Calculated properties

formula & symmetry & system & functional & result & experiment \\
\hline
Cd$_{2}$VAsO$_{7}$ & C2/m, no. 12 & C2/m chemical order, 0% hetero-pairs & DFT-LDA & calculated density 5.189 g/cc; mean nearest-neighbour (NN) spacing 1.792 Å; lattice parameter a 10.77 Å; length of lattice vector b 8.928 Å; c-axis length 6.892 Å; β angle of the conventional unit cell 116.7 ° & - \\
NiO & P4$_{2}$/mnm, no. 136 & - & DFT (PBE) & calculated density 5.201 g/cc; mean nearest-neighbour (NN) spacing 1.920 Å; lattice parameter a 5.556 Å; c-axis length 3.090 Å; average Ni-site bond length (4 nearest neighbors) 1.946 Å & NiO (bunsenite, Fm-3m): density = 6.67 g/cm³ \\
AuAgO & F$\bar{4}$3m, no. 216 & - & DFT (PBE) & calculated density 10.84 g/cc; mean nearest-neighbour (NN) spacing 2.518 Å; lattice parameter a 5.815 Å; average Au-site bond length (4 nearest neighbors) 2.518 Å & - \\
Li$_{2}$CdSiS$_{4}$ & I$\bar{4}$, no. 82 & - & DFT (PBE) & calculated density 2.759 g/cc; mean nearest-neighbour (NN) spacing 2.279 Å; lattice parameter a 5.649 Å; c-axis length 10.66 Å; average S-site bond length (4 nearest neighbors) 2.411 Å & Li2CdSiS4 (orthorhombic, Pmn21): density = 2.88 g/cm³ (X-ray density) \\
bcc Ag & - & - & DFT (PBEsol) & calculated density 10.69 g/cc; mean nearest-neighbour (NN) spacing 2.792 Å; lattice parameter a 3.224 Å; average Ag-site bond length (8 nearest neighbors) 2.792 Å & Ag (Fm-3m): density = 10.5 g/cm³ (pure) \\
ReSeTe & P6$_{3}$mc, no. 186 & - & PBE+D3(BJ) & calculated density 10.27 g/cc; mean nearest-neighbour (NN) spacing 2.583 Å; lattice parameter a 3.324 Å; c-axis length 13.27 Å; average Re-site bond length (6 nearest neighbors) 2.624 Å & - \\
NbSeTe & P3m1 & - & PBE+D3(BJ) & calculated density 7.148 g/cc; mean nearest-neighbour (NN) spacing 2.673 Å; lattice parameter a 3.502 Å; c-axis length 26.20 Å; average Nb-site bond length (6 nearest neighbors) 2.690 Å & - \\
alpha-Zr & - & - & r2SCAN meta-GGA & calculated density 6.443 g/cc; mean nearest-neighbour (NN) spacing 3.185 Å; lattice parameter a 3.247 Å; c-axis length 5.151 Å; minimum nearest-neighbour distance for Zr 3.185 Å & density = 6500 kg/m³, or 6.5 g/cm³ (343 K), a = 3.23, c = 5.14 Å (α) \\
rutile HfO$_{2}$ & P4$_{2}$/mnm, no. 136 & - & DFT (PBE) & calculated density 9.181 g/cc; lattice parameter a 4.860 Å; c-axis length 3.224 Å; average Hf-site bond length (6 nearest neighbors) 2.096 Å & HfO2 (phase not stated): density = 10.108 g/cm³ (X-ray diffraction) \\
InAl$_{2}$AsP$_{2}$ & Cm, no. 8 & - & DFT (PBEsol) & calculated density 3.721 g/cc; mean nearest-neighbour (NN) spacing 2.406 Å; lattice parameter a 13.26 Å; length of lattice vector b 4.011 Å; c-axis length 5.668 Å; β angle of the conventional unit cell 115.1 ° & - \\
ordered Cd$_{0.75}$Zn$_{0.25}$S$_{0.75}$Se$_{0.25}$ & Ima2, no. 46 & - & DFT (PBEsol) & calculated density 4.994 g/cc; mean nearest-neighbour (NN) spacing 2.424 Å; lattice parameter a 8.144 Å; length of lattice vector b 8.178 Å; c-axis length 11.54 Å & - \\
ordered Ti$_{0.25}$Zr$_{0.75}$N & Cmmm, no. 65 & - & DFT (PBE) & calculated density 6.782 g/cc; mean nearest-neighbour (NN) spacing 2.239 Å; lattice parameter a 6.383 Å; length of lattice vector b 9.043 Å; c-axis length 3.203 Å; average Ti-site bond length (6 nearest neighbors) 2.217 Å & - \\
LaTaO2Se2 & R-3m & - & DFT (PBEsol) & calculated density 7.693 g/cc; mean nearest-neighbour (NN) spacing 2.457 Å; lattice parameter a 3.715 Å; c-axis length 27.61 Å; average Se-site bond length (7 nearest neighbors) 2.964 Å & - \\
SbBN2 & Pmma & - & rVV10 & calculated density 4.938 g/cc; mean nearest-neighbour (NN) spacing 1.624 Å; lattice parameter a 6.369 Å; length of lattice vector b 2.834 Å; c-axis length 5.985 Å; average Sb-site bond length (3 nearest neighbors) 2.186 Å & - \\
CaPt$_{5}$ & P6/mmm, no. 191 & - & DFT (PBE) & calculated density 15.16 g/cc; mean nearest-neighbour (NN) spacing 2.766 Å; lattice parameter a 5.385 Å; c-axis length 4.428 Å; mean first-shell distance at the Pt site 2.701 Å & a = 5.322, c = 4.368 Å (Cu5Ca type) \\
CaZrTe$_{3}$ & P6$_{3}$/mmc, no. 194 & - & DFT (PBE) & calculated density 5.228 g/cc; mean nearest-neighbour (NN) spacing 3.072 Å; lattice parameter a 7.657 Å; c-axis length 6.432 Å; average Ca-site bond length (12 nearest neighbors) 3.815 Å & - \\
AlGaB2N4 & P-42m & - & DFT (PBEsol) & calculated density 4.413 g/cc; mean nearest-neighbour (NN) spacing 1.697 Å; lattice parameter a 3.961 Å; c-axis length 4.181 Å; average N-site bond length (4 nearest neighbors) 1.755 Å & - \\
VN & P6$_{3}$/mmc, no. 194 & - & DFT (PBEsol) & calculated density 6.415 g/cc; mean nearest-neighbour (NN) spacing 2.042 Å; lattice parameter a 2.719 Å; c-axis length 10.50 Å; average V-site bond length (6 nearest neighbors) 2.046 Å & VN (fcc, Fm-3m): density = 6.18 g/cm³ (from lattice parameter) \\
ScAl$_{3}$O$_{6}$ & R32, no. 155 & R32 chemical order, 38% hetero-pairs & DFT (PBEsol) & calculated density 3.963 g/cc; mean nearest-neighbour (NN) spacing 1.888 Å; lattice parameter a 4.919 Å; c-axis length 26.62 Å & - \\
GaSb & Pa$\bar{3}$, no. 205 & - & rev-vdW-DF2 & calculated density 5.929 g/cc; mean nearest-neighbour (NN) spacing 2.663 Å; lattice parameter a 7.542 Å; minimum nearest-neighbour distance for Ga 2.663 Å & GaSb (F-43m): density = 5.6137 g/cm³ (single crystal, 298 K) \\
cubic ZrN & - & +0.75% biaxial strain parallel to (001) & DFT (PBE) & calculated density 7.125 g/cc; mean nearest-neighbour (NN) spacing 2.289 Å; shortest bond length from Zr to its first coordination sphere 2.289 Å; longest Zr bond length in the first coordination shell 2.314 Å; relative change in the (001) interplanar spacing -0.330 % & unstrained ZrN (B1, Fm-3m): density = 7.3 g/cm³ (X-ray) \\
NaLaSn$_{2}$O$_{6}$ & C2/m, no. 12 & - & DFT (PBE) & calculated density 4.529 g/cc; mean nearest-neighbour (NN) spacing 2.076 Å; lattice parameter a 11.38 Å; length of lattice vector b 5.730 Å; c-axis length 5.977 Å; β angle of the conventional unit cell 111.2 ° & - \\
V6GaSi & Pm-3 & +3% biaxial strain in the (001) plane & DFT (PBE) & calculated density 6.040 g/cc; mean nearest-neighbour (NN) spacing 2.402 Å; shortest bond length from Ga to its first coordination sphere 2.652 Å; longest Ga bond length in the first coordination shell 2.731 Å; relative change in the (001) interplanar spacing -2.699 % & - \\
SrTiO$_{3}$ & P4mm, no. 99 & - & DFT (PBE) & calculated density 4.945 g/cc; mean nearest-neighbour (NN) spacing 2.080 Å; lattice parameter a 3.934 Å; c-axis length 3.981 Å; minimum nearest-neighbour distance for Ti 1.869 Å & SrTiO3 (isometric, Pm-3m): density = 5.13 g/cm³ (single crystal) \\